Calculated properties

DFT-PBEsol gives Ta2SnSe4 in Imm2 (+3.6% biaxial strain in the (100) plane, other dimensions held) a density of states within about 0.2 eV of the Fermi level of 0.390 states/eV per atom, an energy relative to the unstrained cell of 20.63 meV/atom and a mean in-plane stress, positive in tension of 3.708 GPa.

G0W0+BSE gives CaIrO3-type Al2O3 in No. 63 a refractive index at 589 nm with excitons of 1.770. In the lab, Al2O3 (corundum) shows a refractive index of 1.768 (white sapphire).